optB88-vdW//r²SCAN+rVV10 run on amorphous MoO3 with 4.1 OH per nm² (a model of molybdenum's native oxide), reaction [C2H5O]* + HfCl4 → Cl* + [C2H5O]HfCl3 at a full inhibitor layer of ethanol (bound by EtOH + OH* → C2H5O* + H2O; 3.4 per nm²), less one molecule per cell,, 1.46 nm² cell (remark: not checked against measurements; one patch of a glass that a learned potential made; other bonds change too) finished: reaction energy from the separated reactants to the separated products = 0.19 eV
r²SCAN+rVV10 run on clean W(110), reaction AlEt3 → AlEt2* + Et* (AlEt3 = triethylaluminium) at a full inhibitor layer of aniline (bound by aniline → C6H6N* + ½ H2; 2.7 per nm²), 1.48 nm² of surface per supercell (remark: not checked against measurements) finished: reaction energy with the products still adsorbed, referenced to the separated reactants = 0.17 eV
rev-vdW-DF2//r²SCAN+rVV10 run on clean Mo(110), reaction Ru(cymene)(chd) → Ru(chd)* + cymene* (Ru(cymene)(chd) = (1,3-cyclohexadiene)(p-cymene)ruthenium), 1.12 nm² of surface per supercell (remark: not checked against measurements) finished: reaction energy to the adsorbed products relative to the separated reactants (annealed surface) = -3.05 eV
HSE06-D3(BJ)//r²SCAN+rVV10 run on amorphous HfO2 with 6.7 OH per nm², reaction O-H* + Hf(OiPr)4 → O-Hf(OiPr)3* + iPrOH (Hf(OiPr)4 = tetraisopropoxohafnium) at a full inhibitor layer of aniline (bound by aniline + OH* → C6H6N* + H2O; 4.2 per nm²), 1.19 nm² cell (remark: not checked against measurements; a surface atom is drawn up, over an unknown barrier; one patch of a glass that a learned potential made) finished: reaction energy with the products still adsorbed, referenced to the separated reactants = 0.19 eV, reaction energy from the separated reactants to the separated products = 0.68 eV
ωB97M-V//r²SCAN+rVV10 run on a-Si₃N₄ with 4.3 NH₂/nm² and 4.3 NH/nm², reaction [C6H5O]* + Hf(NMe2)4 → NMe2* + [C6H5O]Hf(NMe2)3 (Hf(NMe2)4 = tetrakis(dimethylamido)hafnium) at a full inhibitor layer of phenol (bound by phenol → C6H5O* + H*; 1.7 per nm²), 1.16 nm² of surface per supercell (remark: not checked against measurements; its edge-sharing tetrahedra may be unusually reactive; one patch of a glass that a learned potential made; the slab has a lower form) finished: reaction energy with the products still adsorbed, referenced to the separated reactants = -1.05 eV, reaction energy from the separated reactants to the separated products = -0.05 eV
HSE06-D3(BJ)//r²SCAN+rVV10 run on Co native oxide surface model: wurtzite CoO(0001), 5.7 OH/nm², all bridging, reaction O-[C6H11]* + Ru(EtCp)2 → O-Ru(EtCp)* + [C6H11]EtCp* (Ru(EtCp)2 = bis(ethylcyclopentadienyl)ruthenium) at a full inhibitor layer of 3-hexyne (bound by hexyne + H* → C6H11*; 2.8 per nm²), less one molecule per cell,, 1.40 nm² of surface per supercell (remark: not checked against measurements) finished: reaction energy with the products still adsorbed, referenced to the separated reactants = 1.36 eV
ωB97M-V//r²SCAN+rVV10 run on dried amorphous SiO2, with strained, exposed Si and 1.4 free OH per nm², reaction RuCp2 → Ru(C5H5)* + C5H5* (opening one of the surface's Si-O bonds; RuCp2 = bis(cyclopentadienyl)ruthenium), 1.45 nm² cell (remark: not checked against measurements; one patch of a glass that a learned potential made; the slab has a lower form) finished: reaction energy with the products still adsorbed, referenced to the separated reactants = 0.11 eV
r²SCAN+rVV10 run on bare TiN(100) surface, reaction InMe3 → InMe2* + Me* (InMe3 = trimethylindium) at a full inhibitor layer of aniline (bound by aniline → C6H6N* + ½ H2; 4.5 per nm²), less one molecule per cell,, 1.78 nm² of surface per supercell (remark: not checked against measurements) finished: reaction energy with the products still adsorbed, referenced to the separated reactants = -0.30 eV
optB88-vdW//r²SCAN+rVV10 run on Si(100)-(2×1) surface with one NH₂ and one H per dimer and all NH₂ groups aligned on one side of the row, reaction Si-H* + MoO2Cl2 → Si-(MoO2Cl2·H)*, 1.18 nm² of surface per supercell (remark: not checked against measurements) finished: reaction energy with the products still adsorbed, referenced to the separated reactants = -1.34 eV
r²SCAN+rVV10 run on bare Ru(0001), reaction [C8H20NSi]* + Hf(NMe2)4 → NMe2* + [C8H20NSi]Hf(NMe2)3* (Hf(NMe2)4 = tetrakis(dimethylamido)hafnium) at a full inhibitor layer of butyl(dimethylamino)dimethylsilane (bound by SiMe2(nBu)(NMe2) → SiC8H20N* + ½ H2; 1.9 per nm²), less one molecule per cell,, 1.57 nm² cell (remark: not checked against measurements) finished: reaction energy with the products still adsorbed, referenced to the separated reactants = -0.55 eV
HSE06-D3(BJ)//r²SCAN+rVV10 run on amorphous Si₂N₂O substrate exposing 1.7 NH₂, 3.4 OH and 3.4 NH sites per square nanometer, reaction O-H* + Ru(PhEt)(Et-chd) → O-Ru(PhEt)(Et-chd·H)* (Ru(PhEt)(Et-chd) = (1-ethyl-1,4-cyclohexadiene)(ethylbenzene)ruthenium), 1.18 nm² of surface per supercell (remark: not checked against measurements; its edge-sharing tetrahedra may be unusually reactive; one patch of a glass that a learned potential made; the slab has a lower form) finished: reaction energy with the products still adsorbed, referenced to the separated reactants = -0.38 eV
optB88-vdW//r²SCAN+rVV10 run on Ru(dmpd)2-dosed a-Ta₂O₅, 4.7 OH/nm², i.e. O-H* + Ru(dmpd)2 → O-Ru(dmpd)* + Hdmpd, reaction Ru(dmpd)* + H2 → RuH(dmpd)* + H* (with that H on an atom that held the fragment), 1.27 nm² of surface per supercell (remark: not checked against measurements; one patch of a glass that a learned potential made; the precursor's own reaction is doubtful; the slab has a lower form) finished: reaction energy with the products still adsorbed, referenced to the separated reactants = 0.74 eV